[rev-vdW-DF2] CH₃ adsorbed on Ir(211) precovered with hexafluoroacetylacetonate at 1.6 per nm², 1.82 nm² cell, hfac: hexafluoroacetylacetonate: shortest C–Ir bond length between adsorbate and surface = 2.10 angstrom, shortest H–Ir bond length between adsorbate and surface = 1.89 angstrom, max. C-H bond length (adsorbate) = 1.19 angstrom